* Ba₄Mg₆F₁₉ (I23, No. 197): DFT-r2SCAN barium 5d density of states at the Fermi energy per eV per barium atom 0.33, fluorine 2p density of states at the Fermi energy per eV per fluorine atom 0.009
* Ba₇PS₅ (Cmcm, No. 63): r2SCAN+rVV10 barium 5d density of states at the Fermi energy per eV per barium atom 0.35, phosphorus 3p density of states at the Fermi energy per eV per phosphorus atom 0.097, sulfur 3p density of states at the Fermi energy per eV per sulfur atom 0.022
* TaV3Ru6 (P21/m): DFT-r2SCAN tantalum 5d density of states at the Fermi energy per eV per tantalum atom 0.23, vanadium 3d density of states at the Fermi energy per eV per vanadium atom 0.66, ruthenium 4d density of states at the Fermi energy per eV per ruthenium atom 0.45
* Pt₅Ag₃ (Amm2, No. 38): DFT-r2SCAN platinum 5d density of states at the Fermi energy per eV per platinum atom 1.16, silver 4d density of states at the Fermi energy per eV per silver atom 0.082
* CaCuSi2 (Cmcm): DFT-r2SCAN calcium 3d density of states at the Fermi energy per eV per calcium atom 0.25, copper 3d density of states at the Fermi energy per eV per copper atom 0.10, silicon 3p density of states at the Fermi energy per eV per silicon atom 0.26
* Y3Pt2Zn9 (Immm): DFT-r2SCAN yttrium 4d density of states at the Fermi energy per eV per yttrium atom 0.95, platinum 5d density of states at the Fermi energy per eV per platinum atom 0.17, zinc 3d density of states at the Fermi energy per eV per zinc atom 0.010
* CaNiZnGe₂ (I4̄m2, No. 119): DFT-r2SCAN calcium 3d density of states at the Fermi energy per eV per calcium atom 0.27, nickel 3d density of states at the Fermi energy per eV per nickel atom 0.72, zinc 3d density of states at the Fermi energy per eV per zinc atom 0.018, germanium 4s density of states at the Fermi energy per eV per germanium atom 0.035, germanium 4p density of states at the Fermi energy per eV per germanium atom 0.37
* FePt₁₂Cu₃ (P4/mmm, No. 123): DFT-r2SCAN iron 3d density of states at the Fermi energy per eV per iron atom 0.81, platinum 5d density of states at the Fermi energy per eV per platinum atom 0.83, copper 3d density of states at the Fermi energy per eV per copper atom 0.34
* TiMnPt₂Ga₂ (P3̄m1, No. 164): DFT-r2SCAN titanium 3d density of states at the Fermi energy per eV per titanium atom 0.86, manganese 3d density of states at the Fermi energy per eV per manganese atom 0.30, platinum 5d density of states at the Fermi energy per eV per platinum atom 0.21, gallium 4s density of states at the Fermi energy per eV per gallium atom 0.037, gallium 4p density of states at the Fermi energy per eV per gallium atom 0.26
* Sr₂Pd₂Au₁₅ (R3̄m, No. 166): DFT-r2SCAN strontium 4d density of states at the Fermi energy per eV per strontium atom 0.27, palladium 4d density of states at the Fermi energy per eV per palladium atom 0.28, gold 5d density of states at the Fermi energy per eV per gold atom 0.087
* InGa (C2/m, No. 12): DFT-r2SCAN indium 5s density of states at the Fermi energy per eV per indium atom 0.093, indium 5p density of states at the Fermi energy per eV per indium atom 0.31, gallium 4s density of states at the Fermi energy per eV per gallium atom 0.082, gallium 4p density of states at the Fermi energy per eV per gallium atom 0.30
* Sc₂VFe₅B₂ (P4/mbm, No. 127): DFT-r2SCAN scandium 3d density of states at the Fermi energy per eV per scandium atom 0.44, vanadium 3d density of states at the Fermi energy per eV per vanadium atom 0.37, iron 3d density of states at the Fermi energy per eV per iron atom 0.76, boron 2p density of states at the Fermi energy per eV per boron atom 0.11
* WMoBeB (Amm2, No. 38): DFT-r2SCAN tungsten 5d density of states at the Fermi energy per eV per tungsten atom 0.61, molybdenum 4d density of states at the Fermi energy per eV per molybdenum atom 0.77, boron 2p density of states at the Fermi energy per eV per boron atom 0.088
* La₂FeCuC (P4/mmm, No. 123): DFT-r2SCAN lanthanum 5d density of states at the Fermi energy per eV per lanthanum atom 0.78, lanthanum 4f density of states at the Fermi energy per eV per lanthanum atom 0.071, iron 3d density of states at the Fermi energy per eV per iron atom 0.50, copper 3d density of states at the Fermi energy per eV per copper atom 0.11, carbon 2p density of states at the Fermi energy per eV per carbon atom 0.087
* Mg2Ru5P3 (Cmc21): DFT-r2SCAN ruthenium 4d density of states at the Fermi energy per eV per ruthenium atom 0.58, phosphorus 3p density of states at the Fermi energy per eV per phosphorus atom 0.11
* BaYNiSe₃ (Cmcm, No. 63): r2SCAN+rVV10 barium 5d density of states at the Fermi energy per eV per barium atom 0.029, yttrium 4d density of states at the Fermi energy per eV per yttrium atom 0.095, nickel 3d density of states at the Fermi energy per eV per nickel atom 0.95, selenium 4p density of states at the Fermi energy per eV per selenium atom 0.067
* Ti₂MnPtSb₂ (R3m, No. 160): DFT-r2SCAN titanium 3d density of states at the Fermi energy per eV per titanium atom 0.44, manganese 3d density of states at the Fermi energy per eV per manganese atom 0.67, platinum 5d density of states at the Fermi energy per eV per platinum atom 0.066, antimony 5s density of states at the Fermi energy per eV per antimony atom 0.004, antimony 5p density of states at the Fermi energy per eV per antimony atom 0.042
* Y₆PTe₃Se₂ (C2/m, No. 12): r2SCAN+rVV10 yttrium 4d density of states at the Fermi energy per eV per yttrium atom 0.66, phosphorus 3p density of states at the Fermi energy per eV per phosphorus atom 0.033, tellurium 5s density of states at the Fermi energy per eV per tellurium atom 0.004, tellurium 5p density of states at the Fermi energy per eV per tellurium atom 0.068, selenium 4p density of states at the Fermi energy per eV per selenium atom 0.044
* Zr₂NbGe₆ (C222, No. 21): DFT-r2SCAN zirconium 4d density of states at the Fermi energy per eV per zirconium atom 0.51, niobium 4d density of states at the Fermi energy per eV per niobium atom 0.59, germanium 4s density of states at the Fermi energy per eV per germanium atom 0.018, germanium 4p density of states at the Fermi energy per eV per germanium atom 0.13
* ZrFe₅Al₇ (Imm2, No. 44): DFT-r2SCAN zirconium 4d density of states at the Fermi energy per eV per zirconium atom 0.80, iron 3d density of states at the Fermi energy per eV per iron atom 0.60, aluminum 3p density of states at the Fermi energy per eV per aluminum atom 0.17
* Y4MgAuZn2 (R-3m): DFT-r2SCAN yttrium 4d density of states at the Fermi energy per eV per yttrium atom 0.95, gold 5d density of states at the Fermi energy per eV per gold atom 0.095, zinc 3d density of states at the Fermi energy per eV per zinc atom 0.011
* SrCa₂LaSe₄ (P2/m, No. 10): r2SCAN+rVV10 strontium 4d density of states at the Fermi energy per eV per strontium atom 0.28, calcium 3d density of states at the Fermi energy per eV per calcium atom 0.24, lanthanum 5d density of states at the Fermi energy per eV per lanthanum atom 1.01, lanthanum 4f density of states at the Fermi energy per eV per lanthanum atom 0.13, selenium 4p density of states at the Fermi energy per eV per selenium atom 0.037
* Fe3NiIr2 (Cmmm): DFT-r2SCAN iron 3d density of states at the Fermi energy per eV per iron atom 0.46, nickel 3d density of states at the Fermi energy per eV per nickel atom 0.48, iridium 5d density of states at the Fermi energy per eV per iridium atom 0.39
* La₄CuGa (P2₁/m, No. 11): DFT-r2SCAN lanthanum 5d density of states at the Fermi energy per eV per lanthanum atom 0.92, lanthanum 4f density of states at the Fermi energy per eV per lanthanum atom 0.11, copper 3d density of states at the Fermi energy per eV per copper atom 0.088, gallium 4s density of states at the Fermi energy per eV per gallium atom 0.027, gallium 4p density of states at the Fermi energy per eV per gallium atom 0.41